{"compound": "Co4 Mn1 Y1", "space_group": "F-43m, no. 216", "method": "revTPSS", "maximum local magnetic moment [μB]": 3.72, "volume magnetization μ0M [T]": 1.38, "magnitude of the spin polarisation of the Fermi-level density of states [%]": 81, "min(E_non-FM) − EFM [meV per magnetic atom]": 74}